HSE06 (relaxed in HSE06) + transition-state theory with r2SCAN prefactors predicts that interstitial H in amorphous In-Sc oxide (In:Sc = 5:1) (mean over sites) (remark: a learned potential made the glass; not checked against measurements; in r2SCAN it would probably ionise first at some sites) has an order of magnitude (log10) of the per-second rate of the lowest-barrier H hop among the metals at 100 °C, charge state -1 of 2.5, an order of magnitude (log10) of the per-second rate of the lowest-barrier H hop among the metals at 250 °C, charge state -1 of 5.5 and an order of magnitude (log10) of the per-second rate of the lowest-barrier H hop among the metals at 400 °C, charge state -1 of 7.2.

LAK on r2SCAN geometries gives 4H-SiC (P63mc) doped with 3.8×10²⁰ cm⁻³ In (0.781% of the C sublattice) (periodic supercell, dopant charge state q = 0, h site next to 4 Si, undoped r2SCAN cell parameters, site point group 3m, SOC not included) (remark: not checked against measurements; another form is close in energy, and other methods may prefer it) a calculated second-lowest minority-spin in-gap impurity band, mean energy above the VBM of 1.79 eV, a calculated lower edge of the second-lowest minority-spin impurity band in the band gap relative to the VBM of 1.60 eV, a calculated upper edge of the second-lowest minority-spin in-gap impurity band relative to the VBM of 2.00 eV, a fractional occupancy of the second-lowest impurity band in the band gap, minority spin of 50 %, an In share of the second-lowest minority-spin impurity band in the gap of 32 % and a percentage of the second-lowest-energy minority-spin dopant-induced gap band residing on atoms next to indium of 27 %.